RuZn3–4H-SiC(000-1) interface / r²SCAN with HSE06 band edges (remark: this method failed its lab check) / φBn: 1.50 eV / φBp: 1.64 eV
Ti(0001) (P63/mmc)/SiO2(101) (P41212) interface / r²SCAN+rVV10 with HSE06 band edges (remark: this method failed a lab check: a barrier's change between two metals on one substrate) / φBn: 2.08 eV / φBp: 5.48 eV; vs measured: Ti on SiO2 (amorphous): Schottky barrier for electrons 2.7 eV (film, metal-SiO2-Si(100) tunnel diodes, oxide 2-4 nm, mean value, C-V curves)
MoN–GaN(10-10) interface / r²SCAN with HSE06 band edges (remark: this method failed its lab check) / φBn: 0.98 eV / φBp: 2.17 eV
Hf2Si–Si(100) interface, with interfacial Pt / r²SCAN with HSE06 band edges (remark: this method failed its lab check) / φBn: 0.46 eV / φBp: 0.66 eV
ZrSe3 monolayer/Zn(0001) interface / r²SCAN+rVV10 with HSE06 band edges (remark: the sheet didn't stay whole; this method failed a lab check: a barrier's change between two contacts, against spectra) / φBn: 0.584 eV / φBp: 0.64 eV
Pt substituting for Ni at the NiSi(001)/Si(001) interface, impurity sheet density 1.12×10¹⁴ cm⁻² / r2SCAN (remark: an idealized interface; this method failed its lab check) / electron injection barrier at the contact: 0.66 eV / p-type Schottky barrier height: 0.12 eV
In(110) (I4/mmm)/Mg2PN3(100) (Cmc21) interface / r²SCAN+rVV10 with HSE06 band edges (remark: this method failed a lab check: a barrier's change between two metals on one substrate) / φBn: 3.10 eV / φBp: 2.05 eV
ZrSi2 on CdTe(001) / r²SCAN with HSE06 band edges (remark: this method failed a lab check: a barrier's change between two contacts on one III–V crystal; this method failed a lab check: a barrier's change between two nitrides or other such compounds on Si or Ge) / φBn: 0.51 eV / φBp: 0.74 eV
a-Nb0.9Sm0.1O1.75N0.44 on a WSe2 monolayer substrate / r²SCAN with hybrid band edges (remark: a learned potential made the glass; this method failed its lab check; 4f levels left out) / barrier height for electrons going from WSe2 to Nb0.9Sm0.1O1.75N0.44: -0.535 eV / barrier height for holes going from WSe2 to Nb0.9Sm0.1O1.75N0.44: 2.703 eV
NiSb–GaAs(100) interface / r²SCAN with HSE06 band edges (remark: this method failed a lab check: a barrier's change between two contacts on one III–V crystal; this method failed a lab check: a barrier's change between two nitrides or other such compounds on Si or Ge) / φBn: 0.87 eV / φBp: 0.36 eV
V3Pd–Si(111) interface / r²SCAN with HSE06 band edges (remark: this method failed its lab check) / φBn: 0.41 eV / φBp: 0.71 eV
Co2MnSi(110) (Fm-3m)/Sr3SiO(100) (Pnma) interface / r²SCAN+rVV10 with HSE06 band edges (remark: this method failed a lab check: a barrier's change between two metals on one substrate) / φBn: 0.82 eV / φBp: -0.14 eV
Pm-3m MgPd(110) on Fd-3m Ag2MoO4(110) / r²SCAN+rVV10 with HSE06 band edges (remark: this method failed a lab check: a barrier's change between two metals on one substrate) / φBn: 1.16 eV / φBp: 2.34 eV
ThRh3(110) (Pm-3m)/HgCdO2(11-1) (C2/m) interface / r²SCAN+rVV10 with HSE06 band edges (remark: this method failed a lab check: a barrier's change between two metals on one substrate) / φBn: -0.19 eV / φBp: 2.04 eV
monolayer arsenene on In(101) / r²SCAN+rVV10 with HSE06 band edges (remark: this method failed a lab check: a barrier's change between two contacts, against spectra) / φBn: 0.547 eV / φBp: 1.558 eV
Hf2Si–6H-SiC(0001) interface / r²SCAN with HSE06 band edges (remark: this method failed its lab check) / φBn: 1.10 eV / φBp: 1.81 eV
Zr3Te(110) (I-4)/MgO2H2(0001) (P-3m1) interface / r²SCAN+rVV10 with HSE06 band edges (remark: this method failed a lab check: a barrier's change between two metals on one substrate) / φBn: 1.97 eV / φBp: 4.57 eV
Pt(001) in contact with antifluorite-type Li2O(111) / r²SCAN+rVV10 with HSE06 band edges / φBn: 4.63 eV
α-FeSi2–Si(110) interface, with interfacial Pt / r²SCAN with HSE06 band edges (remark: this method failed its lab check) / φBn: 0.69 eV / φBp: 0.43 eV
ScPd3(111) (Pm-3m)/TeO3(0001) (R-3c) interface / r²SCAN+rVV10 with HSE06 band edges (remark: this method failed a lab check: a barrier's change between two metals on one substrate) / φBn: 0.23 eV / φBp: 2.91 eV
P213 PdGa(110) on Ia-3 In2O3(110) / r²SCAN+rVV10 with HSE06 band edges (remark: this method failed a lab check: a barrier's change between two metals on one substrate) / φBn: -0.34 eV / φBp: 2.94 eV
monolayer α-In2Se3 (octahedral In down) on Pb(110) / r²SCAN+rVV10 with HSE06 band edges (remark: this method failed a lab check: a barrier's change between two contacts, against spectra) / φBn: -0.488 eV / φBp: 2.026 eV
V3Ir–BeTe(001) interface / r²SCAN with HSE06 band edges (remark: this method failed its lab check) / φBn: 2.27 eV / φBp: 0.14 eV
Zr(0001) in contact with paratellurite-type TeO2(101) / r²SCAN+rVV10 with HSE06 band edges (remark: the interface didn't stay intact) / φBn: 2.01 eV
HfGa3 on AlSb(110) / r²SCAN with HSE06 band edges (remark: this method failed its lab check) / φBn: 1.00 eV / φBp: 0.57 eV
a-Si0.6Ca0.4O1.6 on a GaN substrate / r²SCAN with hybrid band edges (remark: a learned potential made the glass; this method failed a lab check: barrier for electrons) / barrier height for electrons going from GaN to Si0.6Ca0.4O1.6: 3.288 eV
SrVO3 on ZnO(10-10) / r²SCAN with HSE06 band edges (remark: this method failed its lab check) / φBn: -0.01 eV / φBp: 2.51 eV
VB2–AlGaN2(10-10) interface / r²SCAN with HSE06 band edges (remark: this method failed its lab check) / φBn: 1.91 eV / φBp: 2.28 eV
P-6m2 ZrTe(10-11) on Pnma LaYO3(110) / r²SCAN+rVV10 with HSE06 band edges (remark: this method failed a lab check: a barrier's change between two metals on one substrate) / φBn: 2.09 eV / φBp: 4.26 eV
CoGa3(100) (P42/mnm)/CdTe(110) (F-43m) interface / r²SCAN+rVV10 with HSE06 band edges (remark: this method failed a lab check: a barrier's change between two metals on one substrate) / φBn: 0.28 eV / φBp: 1.01 eV
ZrSi–GaSb(100) interface / r²SCAN with HSE06 band edges (remark: this method failed a lab check: a barrier's change between two contacts on one III–V crystal; this method failed a lab check: a barrier's change between two nitrides or other such compounds on Si or Ge) / φBn: 0.36 eV / φBp: 0.17 eV
RuAl(110) in contact with X2 oxyorthosilicate-type Y2SiO5(−111) / r²SCAN+rVV10 with HSE06 band edges / φBn: 2.69 eV